DFT results

COOH adsorbed on Mo(110) precovered with 2.7 N(CH3)2 per nm², 1.12 nm² cell by optB88-vdW//rev-vdW-DF2 (remark: the same calculation in rev-vdW-DF2 missed its lab check on clean surfaces) => formation energy (against H2O(g), CH4(g) and H2(g)) 0.39 eV, change in adsorption energy from the clean surface (positive if weaker) -0.12 eV
CH₃CH₂O/Ru(0001) precovered with hfac at a density of 1.3 nm⁻², 1.59 nm² cell, hfac: hexafluoroacetylacetonate by RPBE//rev-vdW-DF2 (remark: the same calculation in rev-vdW-DF2 missed its lab check on clean surfaces) => formation energy (against CH4(g), H2O(g) and H2(g)) 1.66 eV
interstitial H near the interfaces of ZrO₂ on an interfacial SiO₂ layer on Si(001), 0.7 Å into the amorphous SiO2 from interface 2, the first interface of SiO2 with ZrO2, bonded to 1 O at charge +1, bonded to 1 Si at charge -1, Fermi level at the VBM of Si, against H2 molecules by HISS (remark: one site in one model; includes a wider rearrangement of the stack; its depth differs with its charge; not checked against measurements) => formation energy (charge -1) 0.53 eV
a-In-Ga-Zn-O (In:Ga:Zn = 4:2:3) containing an O_i defect, at a site where it rests at charge 0 as a peroxide ion, with O bonded to In at 2.14 Å, In at 2.25 Å, In at 2.34 Å, and O bonded to In at 2.15 Å, Fermi level at the conduction band minimum, against ½O2 by HISS (remark: a learned potential made the glass; not checked against measurements, and a related check on crystals missed; one site in one model; includes a lasting rearrangement of the glass) => formation energy (charge -2) -1.26 eV
cyclo[CH₂CH₂CH₂CH₂CH]* on Rh(100) by rev-vdW-DF2 (remark: this method missed its lab check; some starts fell apart, so it may be short-lived) => formation energy (against CH4(g) and H2(g)) 3.21 eV
interstitial O near the interface of amorphous Al2O3 on amorphous In3GaZn2O8, 2.9 Å into the amorphous Al2O3 from interface 2, bonded to 2 Al + 1 In at charge +2, bonded to 2 Al + 1 Zn at charge -2, Fermi level at the VBM of amorphous In3GaZn2O8, against O2 molecules by HSE06 (remark: one site in one model; includes a wider rearrangement of the stack; not converged with the cell's size; its depth differs with its charge; not checked against measurements) => formation energy (charge -2) 4.08 eV
single H atom bound to the Al/Ni-terminated NiAl(110) slab already bearing 6.4 O adatoms per nm², cell cross-section 0.94 nm^2 by RPBE//rev-vdW-DF2 (remark: the same calculation in rev-vdW-DF2 missed its lab check on clean surfaces; the search may have missed a lower arrangement of the layer) => formation energy (against H2(g)) -0.19 eV, change in adsorption energy from the clean surface (positive if weaker) -0.01 eV
F on O's site in amorphous In-Ga oxide (In:Ga = 1:5), at an O site originally bonded to Ga at 1.84 Å, Ga at 1.84 Å, Ga at 1.92 Å, Fermi level at the conduction band minimum, against ½F2 and ½O2 by DD-PBE0 (remark: a learned potential made the glass; not checked against measurements; one site in one model; it settled at another place or with other bonds; includes a lasting rearrangement of the glass) => formation energy (charge +1) 0.52 eV
SiHI2 adsorbed on Si-terminated PtSi(011) (axes b < a < c) precovered with 4.4 PF3 per nm², cell cross-section 1.58 nm^2 by rev-vdW-DF2 (remark: this method missed its lab check on clean surfaces; the layer rearranges into a lower form than its reference; an adsorbed state may be short-lived; the search may have missed a lower arrangement of the layer) => formation energy (against HI(g), SiH4(g) and H2(g)) -1.99 eV, change in adsorption energy from the clean surface (positive if weaker) 0.65 eV
Zr on Si's site near the interface of Hf0.5Zr0.5O2/SiO2 on Si(001), 0.4 Å into the amorphous SiO2 from interface 3, the second interface of SiO2 with Hf0.5Zr0.5O2, at a site bonded to 4 O, Fermi level at the VBM of Si, against hcp Zr and Si by HISS (remark: one site in one model; a hybrid's energy for a metal is a doubtful reference; not checked against measurements) => formation energy (charge 0) -1.16 eV
SiH₂Cl adsorbed on (112)-oriented, Si-terminated tetragonal WSi₂ after prior adsorption of 14.5 F atoms/nm², cell cross-section 1.24 nm^2 by RPBE//rev-vdW-DF2 (remark: the same calculation in rev-vdW-DF2 missed its lab check on clean surfaces; the surface itself rearranges; the layer rearranges into a lower form than its reference; the layer has a lower arrangement that the search missed; may include a further rebuilding of the surface) => formation energy (against SiH4(g), HCl(g) and H2(g)) 0.35 eV, change in adsorption energy from the clean surface (positive if weaker) 1.55 eV
cyclo[CH2CH2CH2CH2CH2CH2CH2CH] adsorbed on Ir(100) by rev-vdW-DF2 (remark: this method missed its lab check) => formation energy (against CH4(g) and H2(g)) 4.92 eV
Ga on Al's site near the interface of Al2O3 on GaN(0001), 4.9 Å into the amorphous Al2O3 from interface 2, the N face, (000-1), of GaN against Al2O3, at a site bonded to 5 O, Fermi level at the VBM of GaN, against α-Ga and fcc Al by HISS (remark: one site in one model; a hybrid's energy for a metal is a doubtful reference; not checked against measurements) => formation energy (charge 0) 3.20 eV
near-interface arsenic vacancy in the Al₂O₃/In-terminated InAs(001) stack, 5.1 Å into the InAs from interface 1, the upper cation-terminated (001) face of InAs against Al2O3, at a site bonded to 4 In, Fermi level at the VBM of InAs, against grey As by HISS (remark: one site in one model; the defect moves or rebonds away from this site; not checked against measurements) => formation energy (charge -3) 6.76 eV
Al/Ru-terminated RuAl(110) with adsorbed C2 by r2SCAN+rVV10//rev-vdW-DF2 (remark: the same calculation in rev-vdW-DF2 missed its lab check; the slab's lower magnetic state isn't used) => formation energy (against CH4(g) and H2(g)) 3.44 eV
cyclo[CH2CHCHCHCHCH] adsorbed on Si/Ti-terminated C54-TiSi2(131) (axes a < b < c) by optB88-vdW//rev-vdW-DF2 (remark: the same calculation in rev-vdW-DF2 missed its lab check) => formation energy (against CH4(g) and H2(g)) 5.07 eV
AlH(dmap) adsorbed on Ni(111), dmap: 1-dimethylamino-2-propoxide by optB88-vdW//rev-vdW-DF2 (remark: the same calculation in rev-vdW-DF2 missed its lab check; some starts fell apart, so it may be short-lived) => formation energy (against Al(s), CH4(g), H2O(g), NH3(g) and H2(g)) 2.04 eV
a Si vacancy near the interface of Al2O3 on Si(001), 8.6 Å into the Si from interface 1, the upper (001) face of Si against Al2O3, at a site bonded to 4 Si, Fermi level at the VBM of Si, against Si by r2SCAN (remark: one site in one model; not checked against measurements) => formation energy (charge -2) 5.15 eV
Si on C's site near the interface of SiO2 on 4H-SiC(11-20), 2.0 Å into the 4H-SiC from interface 1, at a site bonded to 4 Si, Fermi level at the VBM of 4H-SiC, against Si and graphite by HSE06 (remark: one site in one model; includes a wider rearrangement of the stack; not checked against measurements) => formation energy (charge +2) 1.10 eV, formation energy (charge +1) 1.83 eV, formation energy (charge 0) 2.56 eV, formation energy (charge -1) 5.82 eV, formation energy (charge -2) 9.27 eV
Hf(HN(CH3)2)(N(CH3)2)(NH2) adsorbed on Hf/N-terminated HfN(100) by RPBE//rev-vdW-DF2 (remark: the same calculation in rev-vdW-DF2 missed its lab check) => formation energy (against Hf(s), CH4(g), NH3(g) and H2(g)) 2.95 eV
O_i near the a-HfO₂/a-InGaZnO₄ interface, 3.2 Å into the amorphous HfO2 from interface 2, bonded to 1 Hf + 1 O at charge +2, bonded to 1 Ga + 2 In + 1 Zn at charge -2, Fermi level at the VBM of amorphous InGaZnO4, against O2 molecules by r2SCAN (remark: one site in one model; its depth differs with its charge; not checked against measurements) => formation energy (charge +1) 0.80 eV
O_i near the a-HfO₂/a-SiO₂ interface, 1.0 Å into the amorphous HfO2 from interface 2, bonded to 2 Hf + 1 O at charge +2, bonded to 2 Hf + 1 Si at charge -2, Fermi level at the VBM of amorphous HfO2, against O2 molecules by r2SCAN (remark: one site in one model; the defect moves or rebonds away from this site; not converged with the cell's size; not checked against measurements) => formation energy (charge -2) 3.19 eV
Al(CH₃)₂ adsorbed on Al-terminated Al₃Ti(110) precovered with 10.0 Cl per nm², cell cross-section 1.4 nm^2 by optB88-vdW//rev-vdW-DF2 (remark: the same calculation in rev-vdW-DF2 missed its lab check on clean surfaces; the surface itself rearranges; the layer rearranges into a lower form than its reference; an adsorbed state may be short-lived; may include a further rebuilding of the surface) => formation energy (against Al(s), CH4(g) and H2(g)) 0.05 eV
an O vacancy near the interface of amorphous SiO2 on β-Ga2O3(010), 3.1 Å into the amorphous SiO2 from interface 1, at a site bonded to 2 Si, Fermi level at the VBM of β-Ga2O3, against O2 molecules by HISS (remark: one site in one model; a nearby site is lower; a lower state of another sort isn't counted; not checked against measurements) => formation energy (charge +2) -0.01 eV, formation energy (charge +1) 3.77 eV